First-principles data

According to LDA, PbZn2Se2Te (space group P3m1, No. 156) has a computed smallest direct gap of 0.748 eV.
According to r2SCAN+D3(BJ), C6HF5O (space group Cc) (-2% uniaxial strain along [100]) has an energy relative to the unstrained cell of 0.205 meV/atom and a uniaxial stress, positive in tension of -0.266 GPa.
According to HSE06+D3(BJ), AuF3 (space group C2/m, No. 12) has a computed band gap of 3.42 eV.
At the PBEsol level, MnCu4ZnInGa (space group P4/mmm) shows a density of states within about 0.2 eV of the Fermi level of 0.361 states/eV per atom, a spin polarisation near the Fermi level of -20.65 % and a largest spin moment on one atom of 3.316 μB.
At the r²SCAN level, Ta2Co (space group I4/mcm) (-1.5% uniaxial strain along [110]) shows an energy relative to the unstrained cell of 2.021 meV/atom and a uniaxial stress, positive in tension of -2.586 GPa.
At the QSGW level, AlBN2 (space group R3m) (on the lattice of GaBN2) shows a computed smallest direct gap of 6.305 eV.
According to PBEsol, Tl2Ag2SeS (space group I-4m2) has a volume of 23.5 Å³/atom.
According to MACE-MPA-0 (machine-learned potential), Ni3AuSn3 (space group Cm, No. 8) has a volume of 17.6 Å³/atom.
According to r²SCAN, BaCaHg2Bi4 (space group Imma, No. 74) has a computed band gap of 0.00 eV.
At the r²SCAN level, Cs2PdCdBr6 (space group I4/mmm, No. 139) shows a volume of 33.9 Å³/atom.
According to HSE06, SbB4P5 (space group R3m, No. 160) has a density of states within about 0.2 eV of the Fermi level of 0.080 states/eV per atom.
At the SevenNet-l3i5 (machine-learned potential) level, GdCuO2 (space group P6_3/mmc, No. 194) shows a formation energy of -2.34 eV/atom.